r2SCAN run on RuAl (ruthenium monoaluminide) (Pm-3m, No. 221), Mn_Al + O_i defect complex, CsCl type structure, 108-site supercell, 4.50 Å apart, sharing no host neighbours, O beside 2 Al and 3 Ru finished: minimum O-Al distance = 1.81 Å